First-principles data

| Compound | Symmetry | Functional | Optical dielectric constant | Frequency of the lowest-lying optic mode at the zone centre [cm⁻¹] | Maximum phonon frequency ω_max at Γ (with NAC) [cm⁻¹] |
|---|---|---|---|---|---|
| RbHf6(CN2)2F21 | C2/m | r2SCANh | 2.41 | 34 | 2329 |